Calculated properties

With r²SCAN-D4/SMD//B3LYP-D4, we obtain for Si–N bond cleavage by aqueous NH2O⁻ in the silicon nitride cluster model Si(OH)3-N(SiH3)2 (3 further explicit waters, etchant at 1 mol/L, associative path) (remark: this method missed its lab check; the change with temperature is unreliable; ωB97M-V's Si-N barriers are far below those from measured etch rates) a log10 of the pseudo-first-order Eyring rate constant per bond in s⁻¹ at 80 °C and 1 mol/L etchant of 2.2.

With rev-vdW-DF2, we obtain for Rh(cyclo[CH2CHCHCHCHCH])(EtCp) adsorbed on Rh(211) (remark: a bond is so stretched that an adsorbate may be little more than its pieces; some starts fell apart, so it may be short-lived) a net Bader charge of the adsorbate of -0.24 e, a ΔΦ (after minus before adsorption) at one adsorbate per 1.78 nm² of -1.01 eV and a largest harmonic frequency of the adsorbed species of 3103 cm-1.

With DD-PBE0 on HSE06 geometries, we obtain for a vacancy of C next to a vacancy of Si in 4H-SiC [P63mc] (4H polytype, charge +1, spin 3/2, on the hexagonal site of C and the hexagonal site of Si, about C3v symmetry, nucleus: Si with 4 C at 1.88 to 1.89 Å, 4.61 Å from the atom with the most spin, mean of 3 alike) (remark: a state with opposed spins is lower; not HSE06's ground state; the isotropic part lacks core polarization) an isotropic hyperfine interaction with the ²⁹Si nucleus of -1.92 MHz and a silicon-29 dipolar hyperfine coupling constant (A∥ − A_iso)/2 of -0.46 MHz.

With binary-encounter-Bethe (BEB) theory on Hartree-Fock orbitals with an ωB97M-V threshold, we obtain for gaseous ClCN (name: cyanogen chloride) (remark: not checked against measurements) a kiz (Maxwellian, Te = 2 eV) of 5.5e-17 m³/s, a kiz (Maxwellian, Te = 3 eV) of 6.3e-16 m³/s, a kiz (Maxwellian, Te = 5 eV) of 5.4e-15 m³/s and a kiz (Maxwellian, Te = 10 eV) of 3.4e-14 m³/s.

With DFT-r2SCAN, we obtain for the Si-terminated fluorite CoSi2(111) / 4 atomic planes of hcp Ru(0001) / Si-terminated fluorite CoSi2(111) junction (listed from the bottom up, matched at 7:13:7 surface cells, strained by up to 1.3%, each crystal's close-packed rows turned from the last one's by 5° then 5°, the two leads aligned) (remark: an idealized interface) an interlayer spacing (between the Ru and the upper CoSi2) of 1.89 Å, a min. interfacial d(Ru-Si) (Ru layer to top CoSi2) of 2.28 Å and a min. interfacial d(Ru-Co) (Ru layer to top CoSi2) of 2.68 Å.

Calculations on an ordered monolayer of the thiol C4H10S (R-SH → RS* + H*, R = butyl, H* on a surface anion) on bare rutile SnO2(110) (2.33 molecules per nm², 1 per cell) with optB88-vdW on rev-vdW-DF2 geometries (remark: not checked against measurements; sensitive to the slab's thickness) yield a SAM formation energy per molecule vs the unfunctionalized surface and gas-phase precursor (negative if exothermic) of -2.44 eV.

With a mean-field microkinetic model on optB88-vdW//rev-vdW-DF2 (worse than guessing on published processes), we obtain for thermal ALD of CoSi2 on Si-terminated CoSi2(111) from Co(tmeda)Cl2, then Si2Cl6, then H2 (doses: 10 Pa for 2 s then 100 Pa for 10 s then 100 Pa for 10 s, with 5 s purges, tmeda: tetramethylethylenediamine) (remark: this model missed its lab check; growth from the precursor alone may be false; the precursor already loosens a ligand as it lands; the model has no sink for the precursor's carbon, so any that stays limits growth; some by-products' volatility is assumed; saturation is unsure, as dense layers rebuild the surface; self-limited growth, off the film's composition; not yet steady) a net Co atom uptake per ALD cycle at 200 °C of 0.80 atoms/nm² and a net Si atom uptake per ALD cycle at 200 °C of 0.00 atoms/nm².

Calculations on Si on Al's site in α-Al2O3 [R-3c] (charge -1, no free-carrier scattering, 1e20 defects/cm³, averaged over directions) with PBEsol (partly with r²SCAN force constants) + T-matrix and Boltzmann transport (remark: the same calculation in r2SCAN missed its lab check on dopants that give free carriers; the defect's scattering is probably a little low; rough, as a distortion around the defect is nearly unstable) yield a lattice thermal conductivity κL at 300 K for a boundary mean free path of 20 nm of 10.2 W/(m·K), a lattice thermal conductivity κL at 300 K for a boundary mean free path of 100 nm of 15.0 W/(m·K) and a lattice thermal conductivity κL at 300 K for a boundary mean free path of 1000 nm of 19.7 W/(m·K).

With ωB97M-V//ωB97X-D3(BJ), we obtain for the gas-phase dissociative ionization e⁻ + Ta(NH2)4 → Ta(NH2)3⁺ + NH2 + 2 e⁻ (remark: not checked against measurements) a thermodynamic threshold (T = 0 K) of 9.61 eV.

With CCSD(T)//ωB97X-D3(BJ), we obtain for the gas-phase dissociative ionization e⁻ + CF3CF=CH2 → CF3CCH2 + F⁺ + 2 e⁻ (parent molecule: 2,3,3,3-tetrafluoropropene) a thermodynamic threshold (T = 0 K) of 22.58 eV.

Calculations on the first TS on the Si-N cleavage pathway for HF2⁻ attack on the silicon nitride model cluster Si(NH2)F2-N(SiH3)2 (solvent: water) (3 further explicit waters, etchant at 1 mol/L, associative path; at this point: Si-F forms) with ωB97M-V/SMD//B3LYP-D4 yield a Si(central)–N(leaving) Wiberg index of 0.78, a central Si atomic charge (IAO) of 1.92 e, a partial charge on the leaving nitrogen from intrinsic atomic orbital analysis of -1.34 e and a WBI of the forming Si–F bond of 0.10.

With transition-state theory on rev-vdW-DF2//r²SCAN+rVV10 (no better than guessing on published processes), we obtain for the initial uptake of MoO2Cl2 after the inhibitor (dimethylamino)trimethylsilane (100 Pa; a full layer wherever it stays) on bare Mo(110) versus dried amorphous SiO2, with strained, exposed Si and 1.4 free OH per nm² (precursor at 10 Pa) (remark: this method missed its lab check on sticking probabilities; first steps on ideal surfaces, not a film's selectivity; one patch of a glass that a learned potential made; the limits are for a further step that takes 1 s or no time; the slab has a lower form; this approach missed its lab check on selectivity; uptake on Mo(110) may be too high) a lower limit of log10 of the uptake rate on Mo(110) over that on dried SiO2 (400 °C) of 6.0, a lower limit of log10 of the uptake rate on Mo(110) over that on dried SiO2 (550 °C) of 5.6, a upper limit of log10 of the uptake rate on Mo(110) over that on dried SiO2 (400 °C) of 8.2 and a upper limit of log10 of the uptake rate on Mo(110) over that on dried SiO2 (550 °C) of 9.8.